First-principles data

According to r²SCAN+rVV10, the etch step (*Ge)2(*GeH)Ge(SH) + HBr(g) → (*Ge)2(*GeH)GeBr + H2S(g) (HBr replacing SH) on Ge(100)-(2×1), with one SH and one H on each dimer, and every SH on the same side of the row (at the Ge that starts bonded to S at 2.27, Ge at 2.45, Ge at 2.46 and Ge at 2.51 Å, whose 2.27 Å bond breaks, 1.28 nm² cell) (remark: so low a frequency is only rough) has a lower bound on the transition state's imaginary frequency of 53 cm-1.

At the rev-vdW-DF2//r²SCAN+rVV10 level, the reaction SiCl3* → SiCl2* + Cl* (further dissociation; following Si2Cl6 → SiCl3* + SiCl3*; the grafted Si is bonded to one N of the surface; SiCl3 = trichlorosilyl) on bare β-Si3N4(0001) (1.50 nm² cell) (remark: not checked against measurements; other bonds change too; the starting surface has a lower form) shows a reverse barrier of 3.21 eV.

According to transition-state theory on RPBE with PBEsol's prefactor, a single Pd adatom at a close-packed step of Pd(100) (remark: the same calculation in r2SCAN+rVV10 missed its lab check on barriers; the slab's magnetism may be an artefact; the prefactor is assumed, and may be tenfold off) has a rate per path of descending the step by exchange (25 °C) of 0.10 s⁻¹, a rate per path of descending the step by exchange (100 °C) of 50 s⁻¹, a rate per path of descending the step by exchange (250 °C) of 61000 s⁻¹ and a rate per path of descending the step by exchange (400 °C) of 3.1e+06 s⁻¹.

According to B3LYP-D4/C-PCM, the oxidation of the Si–Ge bond in the SiGe cluster model Si(OH)F2-GeH3 by HO2⁻ in water (explicit solvation by 3 extra waters, 1 molar etchant, oxidation in more than one elementary step) (remark: this method missed its lab check; another of the molecules may react from a side branch more easily; rough, as its top isn't a saddle; ωB97M-V's barriers for Ge and SiGe are far above those from measured etch rates) has a Gibbs energy rise at 25 °C (between the two points that set ωB97M-V's barrier) of 49.2 kJ/mol.

According to binary-encounter-Bethe (BEB) theory on G0W0 levels//ωB97X-D3(BJ), gaseous S(NMe2)2 (name: bis(dimethylamido)sulfur) (remark: this method missed its lab check) has a peak total electron-impact ionization cross section of 21.1 Å².

According to r²SCAN+rVV10, a substrate-free Hf0.5Zr0.5O2 film 6 cation layers thick, cut parallel to the (100) plane of the antipolar Pbca crystal (Miller indices referred to a 10.0 × 5.2 × 5.1 Å cell, alternating Hf and Zr planes, 2 HF adsorbed per 27 Å² cell on each surface) (remark: not checked against measurements; sensitive to the arrangement of H; the k-mesh can miss a band edge) has an electron affinity (from the bulk band edge, mean of both faces) of 3.57 eV.

According to PBEsol ΔSCF on r²SCAN geometries, the vacancy–beryllium complex (Vac_N–Be_Al) in 2H-AlN (charge +2, atom: Be with 3 N at 1.69 to 1.70 Å, part of the defect) (remark: such values missed their lab check, which had only other elements) has a core-level Be 1s binding-energy shift (relative to Be on Al's site at charge -1) of 1.47 eV.

According to r²SCAN+rVV10, Ca-doped polar orthorhombic ZrO2 (Pca2₁) with Ca on 6.25% of cation sites and charge-compensating vacancies on 3.12% of O sites (film orientation (001), biaxial strain +2%, alloy model: one Zr30Ca2O62 SQS, domain state: single, tensor axes: 1 = long axis, 3 = P direction from the fluorite reference) (remark: not checked against measurements; the polar phase is strongly distorted) has an elastic constant C44 of 52 GPa, an elastic constant C55 of 49 GPa and an elastic constant C66 of 68 GPa.

According to r²SCAN+rVV10, tetragonal (P42/nmc) HfO2 co-doped with 9.38 at.% Y and 9.38 at.% V (cation basis) (fully relaxed, single Hf26Y3V3O64 SQS) (remark: the tetragonal cell is distorted, and is tetragonal only on average; the cell is held, and may deform if free) has an effective polar phonon frequency of 222 cm-1.

According to HSE06, Sn_In near the a-HfO2/a-In3GaZn2O8 interface (within a-In3GaZn2O8, 4.0 Å beyond interface 2, first shell of 5 O) (remark: one site in one model) has a net spin moment (charge state +1) of 0.00 μB, a length of the Sn atom's shortest bond, to O (charge state +1) of 1.975 Å and an intrinsic atomic orbital (IAO) charge of the Sn atom (charge state +1) of 1.71 e.

At the harmonic transition-state theory on RPBE//rev-vdW-DF2 level, the reaction Zr(N(CH3)2)3(Cp)* → Zr(cyclo[CCHCHCHCH])(N(CH3)2)3* + H* on Si-terminated ZrSi2(021) (axes c < a < b) (remark: the reactant is unbound in this method, so this means little) shows a log10 of the forward rate constant in s⁻¹ (200 °C) of 0.6, a log10 of the forward rate constant in s⁻¹ (300 °C) of 2.4 and a log10 of the forward rate constant in s⁻¹ (400 °C) of 3.6.

At the HSE06 level, V_Ga + H near the Al2O3/In0.5Ga0.5As(001) interface with As termination (5.4 Å below the upper Al2O3/As-terminated In0.5Ga0.5As(001) interface (interface 1), in the In0.5Ga0.5As) (remark: one site in one model; the defect moves or rebonds away from this site; not checked against measurements) shows a binding energy (positive if bound) relative to a free H atom (Fermi level at the CBM of In0.5Ga0.5As) of 2.80 eV.